{"compound": "Ru", "space_group": "P6_3/mmc", "system": "adsorbed atomic Br on the (0001) surface, (01-19) vicinal, no reconstruction, step B (close-packed, triangular microfacet), alternating A/B steps, average terrace width 10.5 Å, Br* in a mid-terrace hcp hollow, CN = 3 (terrace Ru), 1 Br/8.1 Å of step", "method": "GGA-PBEsol", "remark": "converged only to about 0.04 eV", "ΔΦ relative to the clean surface [eV]": -0.13}
{"compound": "Rh", "space_group": "Fm-3m", "system": "solute Ru on the (111) surface, unreconstructed, with the B step (close-packed, with a triangular microfacet), on the vicinal (332) surface with terraces 12.3 Å wide, one Ru per 8.0 Å of step, with Ru attached to the step as an adatom", "method": "GGA-PBEsol", "remark": "converged only to about 0.04 eV", "ΔΦ relative to the clean surface [eV]": -0.01}
{"compound": "Mo", "space_group": "Im-3m", "system": "adsorbed atomic Si on the (110) surface, unreconstructed, with the step along [1-11], on the vicinal (5 4 -1) surface with terraces 11.5 Å wide, one Si per 8.1 Å of step, with Si at the step, bonded to 2 Mo of the step's foot, 1 Mo of the terrace and 1 Mo of the step's edge", "method": "GGA-PBEsol", "remark": "converged only to about 0.04 eV", "ΔΦ relative to the clean surface [eV]": 0.09}